Computed values

Crystal	Space group	Case	Functional	Remark	Result
tetragonal Nb2Co4AlGa	P4/mmm	(1+1) SL	WC	-	atomic volume 12.9 Å³ per atom
orthorhombic TaMoRhCu5	Amm2	(1+1) SL	r2SCAN+SOC	doubtful: it includes the strain energy of another functional's geometry	formation energy from the elements 0.14 eV atom⁻¹
monoclinic Ba3Ca3S5	C2/m	(2+2) SL	GGA-PBEsol	-	atomic volume 29.1 Å³ per atom
tetragonal Pd2Pt2CoNi	P4mm	(1+1) SL	OFR2	-	magnetization M 0.70 μB per atom